formula & symmetry & case & functional & result \\
\hline
ScUS3 & Cmcm & at 300 K & r2SCAN & frequency at which the normalised accumulated lattice thermal conductivity reaches 50% 56 1/cm; frequency at which the normalised accumulated lattice thermal conductivity reaches 90% 200 1/cm \\
Ti4Cu2O & Fd-3m & - & r2SCAN & pressure coefficient of the highest-frequency mode 7.4 cm-1/GPa; mode Grüneisen parameter γ(ω$_{max}$) 2.59; elastic bulk modulus 161 GPa \\